Q: What does r2SCAN+rVV10 give for SrAgBiSe3 (1 0 -1) (space group P21/m, monoclinic) (terminated by Sr over Se, from the bulk band edges)?
A: The EA is 2.40 eV.

Task: estimate the HSE06 hybrid DFT result for the (001) surface of Mg2SnSiP4 (space group I-4) (ending in half a plane of P over MgSn, from the bulk band edges).
Answer: EA 3.68 eV